At the r²SCAN+rVV10 level, Pt2Ga2Te5 in P-3m1 shows a density of 8.23 g/cm³, an energy above competing phases of 22 meV/atom, a cohesive energy of 3.86 eV/atom and a states at Fermi level of 0.23 per eV per atom. According to r2SCAN meta-GGA, PdSnGe in P4/nmm has a volume of 20.4 Å³ per atom. According to r²SCAN+rVV10, AuRuF7 in Pnma (remark: the magnetic order is undecided) has a largest atomic moment of 1.52 μB, a magnetisation of 0.17 T and a lead of parallel spins over the best other order of 0.0 meV per magnetic atom. At the r²SCAN+U level, Al2MoBO6 in Pnma shows a magnetic moment of 0.00 μB per atom. According to r2SCAN meta-GGA, a (102)-oriented surface of chalcopyrite lithium indium telluride has a surface energy of 0.36 J/m². At the r2SCAN meta-GGA level, the (21-31) surface of Ba6SrI14 in R-3 shows a surface energy of 0.14 J/m². According to r2SCAN meta-GGA, Sc3O5 in P1 has a largest atomic moment of 0.30 μB, a magnetisation of 0.00 T and a lead of parallel spins over the best other order of -6 meV per magnetic atom. At the r2SCAN meta-GGA level, a (010)-oriented surface of Pb2TiReO6 in C2/m shows a surface energy of 0.98 J/m². At the r²SCAN+U+rVV10 level, FeNbO2F4 in P-3 shows a volume of 13.1 Å³ per atom. At the r2SCAN meta-GGA level, Ba2MgIrO6 in Fm-3m shows a magnetic moment of 0.00 μB per atom. At the r2SCAN meta-GGA level, ZrTi2Ni3As in Cmcm shows a density of 7.02 g/cm³, an energy above competing phases of 224 meV/atom, a cohesive energy of 5.07 eV/atom and a states at Fermi level of 0.77 per eV per atom. At the DFT (PBEsol) level, Cr3Co2SiC in Fd-3m shows a magnetic moment of 0.33 μB per atom.